First-principles data

| compound | case | functional | remark | result |
|---|---|---|---|---|
| gaseous tetrakis(diethylamido)zirconium (Zr(NEt2)4) | Zr atom (bonded to 4 N), free molecule | HSE06 ΔSCF on r²SCAN+rVV10 geometries | its lab check passed, but lacked some of these elements; less sure for a transition metal in a compound | core-level Zr 3d5/2 binding-energy shift (relative to Zr bonded to 4 Cl in gaseous ZrCl4) -4.26 eV |
| pristine molybdenum (110) substrate | Zr atom (bonded to 4 N) of intact adsorbed Zr(NMe2)4, coverage = 0.89/nm2 | r²SCAN ΔSCF on r²SCAN+rVV10 geometries | not checked against measurements; less sure for a transition metal in a compound | core-level Zr 3d5/2 binding-energy shift (relative to Zr bonded to 4 N in gaseous Zr(NMe2)4, after adding the adsorbate-free surface's work function) -0.77 eV; initial-state part of the Zr 3d5/2 shift (relative to Zr bonded to 4 N in gaseous Zr(NMe2)4, after adding the adsorbate-free surface's work function) 1.88 eV; final-state (screening) part of the Zr 3d5/2 shift (relative to Zr bonded to 4 N in gaseous Zr(NMe2)4, after adding the adsorbate-free surface's work function) -2.65 eV |
| pristine monoclinic ZrO2(-111) | surface Zr atom (bonded to 6 O and H; 1.3 Å below the adsorbate-free surface's top heavy atom) beside intact adsorbed HfCp(NMe2)3, coverage = 0.75/nm2 | HSE06 ΔSCF on r²SCAN+rVV10 geometries | its lab check passed, but had no case like this; less sure, as electrons probably drifted into a level that the hole pulls down; less sure for a transition metal in a compound | core-level Zr 3d5/2 binding-energy shift (relative to the substrate's own line) 0.25 eV |
| OH- and H-passivated Si(100)-2×1 (one of each per dimer, OH lining one side of the row and H the other) | Zr atom (bonded to 4 Cl, and to 2 O of the surface) of intact adsorbed ZrCl4, coverage = 0.85/nm2 | HSE06 ΔSCF on r²SCAN+rVV10 geometries | not checked against measurements; less sure, as electrons probably drifted into a level that the hole pulls down; less sure for a transition metal in a compound | core-level Zr 3d5/2 binding-energy shift (relative to Zr bonded to 4 Cl in gaseous ZrCl4) -2.63 eV |
| amorphous SiO2 surface with Si-CH3 species at an areal density of 4.1 nm⁻² | Zr atom (in a molecule with no bond to the surface; bonded to 4 N) of intact adsorbed Zr(NEtMe)4, coverage = 0.69/nm2 | r²SCAN ΔSCF on r²SCAN+rVV10 geometries | not checked against measurements; one small patch, and a learned potential made the glass; less sure for a transition metal in a compound | core-level Zr 3d5/2 binding-energy shift (relative to Zr bonded to 4 N in gaseous Zr(NEtMe)4) -0.64 eV; initial-state part of the Zr 3d5/2 shift (relative to Zr bonded to 4 N in gaseous Zr(NEtMe)4) -0.08 eV; final-state (screening) part of the Zr 3d5/2 shift (relative to Zr bonded to 4 N in gaseous Zr(NEtMe)4) -0.56 eV |
| bare α-Al2O3(0001) | Zr atom (bonded to 4 Cl, and to 3 O of the surface) of intact adsorbed ZrCl4, coverage 0.73 per nm² | PBEsol ΔSCF on r²SCAN+rVV10 geometries | not checked against measurements; less sure, as electrons probably drifted into a level that the hole pulls down; less sure for a transition metal in a compound | core-level Zr 3d5/2 binding-energy shift (relative to Zr bonded to 4 Cl in gaseous ZrCl4) -1.42 eV |
| clean NiAl(110) surface | Zr atom (bonded to 4 Cl, and to Ni of the surface) of intact adsorbed ZrCl4, coverage = 1.08/nm2 | PBEsol ΔSCF on r²SCAN+rVV10 geometries | not checked against measurements; less sure for a transition metal in a compound | core-level Zr 3d5/2 binding-energy shift (relative to Zr bonded to 4 Cl in gaseous ZrCl4, after adding the adsorbate-free surface's work function) -3.74 eV |
| fully oxygen-covered TiN(111), with the O adatoms extending the N sublattice and a third of them carrying H | Zr atom (bonded to 4 Cl, and to O of the surface) of intact adsorbed ZrCl4, coverage = 1.08/nm2 | RPBE ΔSCF on r²SCAN+rVV10 geometries | not checked against measurements; an idealized termination; less sure for a transition metal in a compound | core-level Zr 3d5/2 binding-energy shift (relative to Zr bonded to 4 Cl in gaseous ZrCl4, after adding the adsorbate-free surface's work function) -4.25 eV |
| gaseous zirconium tetraiodide (ZrI4) | Zr atom (bonded to 4 I), free molecule | PBEsol ΔSCF on r²SCAN+rVV10 geometries | its lab check passed, but lacked some of these elements; less sure for a transition metal in a compound | core-level Zr 3d5/2 binding-energy shift (relative to Zr bonded to 4 Cl in gaseous ZrCl4) -1.23 eV |
| amorphous InGaZnO4 with 6.9 OH per nm² | Zr atom (in C6H17N2OZr; bonded to 2 N and O, and to 2 O of the surface) of the adsorbed product of the step O-Zr(NEtMe)3* + H2O → O-Zr(NEtMe)2(OH)* + HNEtMe (earlier: Zr(NEtMe)4 binds at O-H and loses NEtMe as HNEtMe), coverage 0.86 per nm² | PBEsol ΔSCF on r²SCAN+rVV10 geometries | not checked against measurements; one small patch, and a learned potential made the glass; the surface is metastable, as it has a lower form; the product may have lower forms; less sure for a transition metal in a compound | core-level Zr 3d5/2 binding-energy shift (relative to Zr bonded to 4 N in gaseous Zr(NEtMe)4) 0.56 eV |
| clean ZrN(100) surface | surface Zr atom (bonded to 6 N; 2.3 Å below the surface's top heavy atom; one of 13 alike) | r²SCAN ΔSCF on r²SCAN+rVV10 geometries | its lab check passed, but had no case like this | core-level Zr 3d5/2 binding-energy shift (relative to the substrate's own line) -0.17 eV; initial-state part of the Zr 3d5/2 shift (relative to the substrate's own line) -0.09 eV; final-state (screening) part of the Zr 3d5/2 shift (relative to the substrate's own line) -0.08 eV |
| gaseous tetraisopropoxozirconium (Zr(OiPr)4) | Zr atom (bonded to 4 O), isolated molecule | RPBE ΔSCF on r²SCAN+rVV10 geometries | its lab check passed, but lacked some of these elements; less sure for a transition metal in a compound | core-level Zr 3d5/2 binding-energy shift (relative to Zr bonded to 4 Cl in gaseous ZrCl4) -2.70 eV |
| OH-terminated m-HfO2(-111) (terminal OH: 2.3 nm⁻², bridging OH: 2.3 nm⁻²) | Zr atom (in Cl3Zr; bonded to 3 Cl, and to 3 O of the surface) of the adsorbed product of the step O-H* + ZrCl4 → O-ZrCl3* + HCl, coverage = 0.76/nm2 | r²SCAN ΔSCF on r²SCAN+rVV10 geometries | not checked against measurements; the product may have lower forms; less sure for a transition metal in a compound | core-level Zr 3d5/2 binding-energy shift (relative to Zr bonded to 4 Cl in gaseous ZrCl4) -2.13 eV; initial-state part of the Zr 3d5/2 shift (relative to Zr bonded to 4 Cl in gaseous ZrCl4) -0.96 eV; final-state (screening) part of the Zr 3d5/2 shift (relative to Zr bonded to 4 Cl in gaseous ZrCl4) -1.17 eV |